{"compound": "aluminium orthophosphate (AlPO4)", "space_group": "#44", "method": "HSE06", "theoretical electronic band gap [eV]": 5.83, "measured": "AlPO4 (phase not stated): optical gap 8.1 eV"}
{"compound": "Cs2Ag4CdFe6F26", "space_group": "#166", "method": "r²SCAN", "average volume per atom [Å³ per atom]": 15.4}
{"compound": "LiSbS2", "space_group": "P-3m1", "method": "r2SCAN+rVV10", "average volume per atom [Å³ per atom]": 20.4}
{"compound": "Y2CoVN4", "space_group": "#12", "method": "HSE06", "average volume per atom [Å³ per atom]": 11.7}
{"compound": "Zn2GaO2(AsO4)", "space_group": "#11", "method": "r2SCAN+rVV10", "average volume per atom [Å³ per atom]": 10.7}
{"compound": "Pt3AgO", "space_group": "#12", "method": "r²SCAN", "average volume per atom [Å³ per atom]": 14.8}
{"compound": "TiMo3Mn6Ge2", "space_group": "#156", "method": "r²SCAN", "modulus of rigidity [GPa]": 95, "E [GPa]": 235}
{"compound": "Sc2Te2Se", "space_group": "C2/m", "method": "r2SCAN+rVV10", "average volume per atom [Å³ per atom]": 27.6}